Compound & System & Functional & Remark & Imaginary wavenumber of F with the host held fixed, lowest of its three modes [cm-1] & Partial-Hessian vibrational frequency (only the F atom displaced, middle of three modes) [cm-1] & Fluorine vibrational wavenumber in the fixed host (highest of three modes) [cm-1] \\
\hline
excess fluorine atom in a-Ru80P20 & in one cell, at the highest saddle of the easiest endless path, with nearby atoms Ru 2.00, Ru 2.12, P 2.16 Å away & r2SCAN meta-GGA & a learned potential made the glass & 94 & 298 & 482 \\